Simulation summary

Cu4Co3GaO8 in R-3m by r2SCAN+U -> net magnetic moment 0.00 μB per atom